Calculated properties

Q: What does r2SCAN with HSE06 band edges give for an Al substitutional on Sb in valentinite (O3Sb2) (in the growth that favours it most) (remark: further charges may be stable)?
A: The defect formation energy of the 0 charge state for E_F at the valence band edge is 1.52 eV, the defect formation energy of the -1 charge state for E_F at the valence band edge is 4.71 eV and the defect formation energy of the -2 charge state for E_F at the valence band edge is 6.87 eV.